La-Fe-Pt-Sn compound LaFePtSn2 (space group I-4m2) | RPBE | average DOS within approximately ±0.2 eV of the Fermi level 0.901 states/eV per atom | degree of spin polarisation around EF -46.33 % | maximum site-projected spin moment 2.645 μ_B
Zr2VRu3Si3 (space group Amm2), +5.4% shear strain between [100] and [010] | TPSS | average DOS within approximately ±0.2 eV of the Fermi level 0.602 states/eV per atom | degree of spin polarisation around EF 23.96 % | maximum site-projected spin moment 1.081 μ_B
C15 ZrMn2 (space group Fd-3m) | r2SCAN meta-GGA | average DOS within approximately ±0.2 eV of the Fermi level 1.085 states/eV per atom | degree of spin polarisation around EF 5.18 % | maximum site-projected spin moment 1.945 μ_B
cubic Laves phase ZrNi2 | vdW-DF-cx | average DOS within approximately ±0.2 eV of the Fermi level 1.020 states/eV per atom
rock salt zirconium carbide (space group Fm-3m), +0.8% (110) biaxial strain | rSCAN | average DOS within approximately ±0.2 eV of the Fermi level 0.136 states/eV per atom
Ge4PbC3 (space group P3m1) | GFN1-xTB (tight binding) | average DOS within approximately ±0.2 eV of the Fermi level 0.145 states/eV per atom | Hill-averaged shear modulus GH 42.35 GPa | Hill Young's modulus EH 111.6 GPa | C11 152.2 GPa | C12 78.70 GPa | C13 52.91 GPa
Ge2SbGaTe5 (space group P3m1), +1% biaxial strain in the (0001) plane | rev-vdW-DF2 (remark: doubtful) | average DOS within approximately ±0.2 eV of the Fermi level 0.248 states/eV per atom
Pd-Au-Ag compound Pd4Au3Ag (space group C2/m), +1.5% (100) biaxial strain | DFT (PBE) | average DOS within approximately ±0.2 eV of the Fermi level 0.606 states/eV per atom | average in-plane stress (σxx + σyy)/2 (tensile > 0) 2.227 GPa